* magnesium orthosilicate (Mg2SiO4) (I4/mmm), at 10 GPa: PBE lattice constant a 3.437 Å, lattice constant c 10.60 Å, density 3.732 g/cm³, mean distance to the nearest neighbour 1.797 Å, shortest distance from Mg to its first shell of neighbours 1.930 Å, longest distance from Mg to its first shell of neighbours 1.930 Å [experiment: Mg2SiO4 (forsterite, Pnma) at ambient pressure: density 3.22 g/cm³ (theoretical density)]